First-principles data

Crystal; Space group; Functional; Result
monoclinic Cs2GeOS2; C2/m; r2SCAN+rVV10; energy separation between the two highest valence bands 0.00 eV
triclinic C16H14N4NiO6S4; P-1; r2SCAN+rVV10; "conduction-band density-of-states effective mass 3.9 m_0; CB effective density of states at room temperature 1.9e+20 per cm³; energy separation between the two lowest conduction bands 0.21 eV; hole effective mass 20 m_0; DOS effective mass m*_DOS (holes) 9.2 m_0; N_V (300 K) 7e+20 per cm³"
Ca2NiPd4Ge3; P-4m2; r2SCAN meta-GGA; "3d-projected electron count per Ni site in the occupied bands 9.0; occupied Ni 3d band center relative to the Fermi level -1.20 eV; 4d-projected electron count per Pd site in the occupied bands 9.3; occupied Pd 4d band center relative to the Fermi level -3.70 eV; 4s-projected electron count per Ge site in the occupied bands 1.5; occupied Ge 4s band center relative to the Fermi level -9.00 eV"
orthorhombic intermetallic Mg2ZrPd2; Cmmm; r2SCAN meta-GGA; "4d-projected local density of states at the Fermi level per eV per zirconium atom 1.66; 4d-projected local density of states at the Fermi level per eV per palladium atom 0.27"